Formula & Case & Theory & Remark & Result \\
\hline
amorphous SiO$_{2}$ dried to 1.4 free OH per nm², with strained Si atoms exposed & reaction O-H* + Ge2H6 → O-GeH3* + GeH4, surface cell area 1.45 nm² & HSE06-D3(BJ)//r²SCAN+rVV10 & r2SCAN+rVV10 missed its lab check on barriers; one patch of a glass that a learned potential made; the slab has a lower form & energy barrier with respect to the adsorbed state 2.22 eV; ΔE‡ relative to the separated reactants 1.54 eV \\
H-terminated Si(111) with one H per top-layer Si atom & etch step (*Si)3SiH + HF(g) + NH3(g) → (*Si)3SiF + H2(g) + NH3(g) (HF replacing H, with NH3 as the proton's relay), 1.15 nm² supercell & ωB97M-V//r²SCAN+rVV10 & r2SCAN+rVV10 missed its lab check on barriers & reaction barrier with respect to the adsorbed reactant 0.82 eV; saddle-point energy relative to the separated reactants 0.03 eV; transition-state energy relative to the adsorbed products 1.18 eV \\
amorphous Si$_{3}$N$_{4}$ substrate covered with NH$_{2}$ at 4.3 per nm² and NH at 4.3 per nm² & etch step (*N)3SiF + HF(g) + NH3(g) → (*N)2SiF2 + *NH + NH3(g) (HF breaking the Si-N back bond, with NH3 as the proton's relay), Si site with initial bond lengths Si-F 1.60 Å and Si-N 1.73, 1.76, 1.78 Å, breaking the 1.73 Å bond, 1.16 nm² cell & RPBE//r²SCAN+rVV10 & r2SCAN+rVV10 missed its lab check on barriers; a higher saddle may lie on the way; its edge-sharing tetrahedra may be unusually reactive; one patch of a glass that a learned potential made; one site of one small amorphous model; other bonds change too; the surface is metastable, as it has a lower form & reaction barrier measured from the adsorbed initial state 1.35 eV; saddle-point energy relative to the separated-reactant asymptote 0.65 eV; energy barrier for the reverse reaction, starting from an intermediate 0.69 eV; overall E$_{a}$ (max. rise from any state to a later one, incl. desorption) 1.55 eV \\
Si(001)-(2×1), otherwise clean, 1 subsurface Ge atom under the site & reaction Cl* + H* → HCl(g) (recombinative desorption) at the two atoms of one dimer (Si-Cl and Si-H), 2.36 nm² supercell & RPBE//r²SCAN+rVV10 & r2SCAN+rVV10 missed its lab check on barriers; a lower path may exist; no saddle was found & E$_{act}$ 2.32 eV; effective energy barrier including the desorption step (largest climb from any state to any later state) 2.41 eV \\